First-principles data

BaSbTe3 [P2_1/c] was studied in r2SCAN, where its theoretical density equals 5.73 g/cm^3, its decomposition energy (negative if stable) equals 38 meV/atom, its E_coh equals 3.17 eV/atom and its DOS at the Fermi level equals 0.17 per eV per atom.
Within r2SCAN+rVV10, Ag2SiTe3 [Cc] is found to have a theoretical density of 6.16 g/cm^3, a decomposition energy (negative if stable) of 4 meV/atom and an E_coh of 3.19 eV/atom.
CdSn2TeO8 [C2/c] was studied in r2SCAN, where its theoretical density equals 6.91 g/cm^3, its decomposition energy (negative if stable) equals 52 meV/atom and its E_coh equals 4.22 eV/atom.
Measurements on Tl2O (R-3m) find a density of 10.36 g/cm³ (rhombohedral) and a cohesive energy of 2.69 eV per atom (heats of formation). Within r2SCAN, Tl2O [R-3m] is found to have a theoretical density of 9.84 g/cm^3, a decomposition energy (negative if stable) of -92 meV/atom and an E_coh of 3.00 eV/atom.
Within r2SCAN+rVV10, SnTlO3 [Pm-3m] is found to have a theoretical density of 9.29 g/cm^3, a decomposition energy (negative if stable) of 253 meV/atom, an E_coh of 4.08 eV/atom and a DOS at the Fermi level of 0.35 per eV per atom.
LaPr6Pd [P-6m2] was studied in r2SCAN, where its theoretical density equals 6.43 g/cm^3, its decomposition energy (negative if stable) equals 82 meV/atom and its DOS at the Fermi level equals 1.06 per eV per atom.
TiZr6N6H2 [R-3m] was studied in r2SCAN, where its theoretical density equals 6.79 g/cm^3, its decomposition energy (negative if stable) equals 30 meV/atom, its E_coh equals 6.47 eV/atom and its DOS at the Fermi level equals 0.31 per eV per atom.
Within r2SCAN, CaLaO3F [Cm] is found to have a theoretical density of 4.75 g/cm^3, a decomposition energy (negative if stable) of 23 meV/atom and an E_coh of 5.72 eV/atom.